Calculated properties

We ran PBE on Ga₂TeSe (R3m, rhombohedral) (remark: doubtful: the gap is so narrow that the bands may be inverted) and found that its electron band mass is 0.08 m0.
We ran PBEsol on a two-dimensional crystal of ZrSn₂S₆ and found that its electron band mass is 0.62 m0.
We ran PBEsol on Mg2HfZrTi2O10 (Cm) (remark: doubtful) and found that its electron band mass is 2.89 m0.
When Lu₂TaNbO₈ (P2, monoclinic) is calculated with PBE (remark: doubtful), the electron band mass is 2.62 m0.